Simulation summary

| Formula | Symmetry | System | experiment | Theory | Remark | Result |
|---|---|---|---|---|---|---|
| AlB2-type Ga2Ba | No. 191 | - | - | OFR2 | - | density of states within about 0.2 eV of the Fermi energy 0.608 states/eV per atom; mean magnitude of the group velocity on the Fermi surface 3.053 10⁵ m/s |
| AlGa4N4As | No. 160 | - | - | PET-OMAD-S (machine-learned potential) | - | B0 140 GPa |
| WRuIr2 | Cmcm | - | - | OFR2 | - | V/N 14.2 A^3/atom |
| Pt4Pd3Si | I4/mmm | +1.12% shear strain between [110] and [001] | - | PET-OMat-S (machine-learned potential) | - | minimum optical phonon frequency ω_min at the Γ point (imaginary modes negative) 62.37 cm^-1 |
| Al2NP | No. 156 | +1% isotropic strain within the (0001) plane | - | r2SCAN+D3(BJ) | - | calculated minimum direct band gap 0.379 eV |
| Pb6S5Se | P-3m1 | - | - | r²SCAN | - | V/N 27.1 A^3/atom |
| GaNi6Ta | No. 123 | - | - | GGA-PBEsol | - | ρ(300 K) 16.6 uOhm cm |
| Pb4SnS2Te3 | No. 8 | - | - | SevenNet-0 (machine-learned potential) | - | V/N 31.6 A^3/atom |
| β-beryllium monoxide | - | - | BeO (P63mc): band gap 10.5 eV | GGA-PBEsol | - | calculated minimum direct band gap 7.087 eV |
| MoBaS4 | No. 88 | - | - | HSE06@PBE | - | calculated energy band gap 2.04 eV |
| CuPdHf4 | No. 123 | - | - | r²SCAN | - | E_f -0.33 eV per atom |
| D022 Pt3V | - | +1% isotropic strain within the (100) plane | - | HSE | without LO-TO splitting | top zone-centre optical mode 210 cm^-1 |